Calculations on the gas-phase protolysis Cu(dmap)2 + (CH3)2NNH2 → Cu(CH3N(CH3)NH)(dmap) + Hdmap (Hdmap: 1-dimethylamino-2-propanol, dmap: 1-dimethylamino-2-propoxide) with PW6B95-D3(BJ)//ωB97X-D3(BJ) (remark: the same calculation in ωB97M-V missed its lab check on activation energies; the saddle lies below the separated products) yield an enthalpy barrier at 298 K with respect to the free reactants on the doublet potential energy surface of 20.3 kJ/mol.